DFT results

A (10-10)-oriented surface of 4H-carborundum (P63mc, No. 186) (10.7 Å film with H-terminated surfaces) was studied in LDA, where its IP equals 4.9 eV.